Formula & Space group & Case & Functional & Remark & Result \\
\hline
HgIn2PbCl4 & C2/m & (010) surface, 8.7 Å film & GGA-PBEsol & - & surface energy 0.19 J/m² \\
Mg$_{3}$Cd$_{2}$Zn$_{3}$S$_{8}$ & Pm & Ga$_\text{Mg}$ (site 3 of 3), 1 out of 6 & r2SCAN0 & doubtful & calculated widest gap near the Fermi level 2.238 eV; net spin moment of the cell 0.500 μB; largest spin moment on one atom 0.152 μB \\